{"formula": "TlHSeO₃", "sg": "P-1", "xc": "r2SCAN meta-GGA", "dNN(H–O) [Å]": 1.00, "dNN(Se–O) [Å]": 1.67, "dNN(Tl–O) [Å]": 2.75}